First-principles data

According to HSE06, ThMo₂O₈ (P2₁/c) has a calculated direct band gap of 5.18 eV and a calculated electronic band gap Eg with SOC included of 5.08 eV.
According to HSE06, Bi₃ScS₆ (Ia3̄) has a calculated direct band gap of 2.60 eV.
At the HSE06 level, Rb₄Ba₄TiNb₂WO₁₅(O₂) (P1) shows a calculated direct band gap of 5.05 eV and a calculated electronic band gap Eg with SOC included of 5.00 eV.
At the r2SCAN level, Sc₂HfO₄S (R3̄m) shows a calculated direct band gap of 3.41 eV.
According to HSE06, Sr3SiO5 (P4/ncc) has a calculated direct band gap of 5.59 eV and a calculated electronic band gap Eg with SOC included of 5.56 eV.
At the HSE06 level, ordered Sm₂Cd₀.₅Zn₀.₅PdO₆ (P1̄) (remark: 4f levels left out) shows a calculated direct band gap of 2.73 eV and a calculated electronic band gap Eg with SOC included of 2.72 eV.
At the r2SCAN level, AuVO₃ (Imma) shows a calculated direct band gap of 0.73 eV.
According to HSE06, SrNb2Se4 (Pbcm) has a calculated direct band gap of 1.20 eV and a calculated electronic band gap Eg with SOC included of 1.05 eV.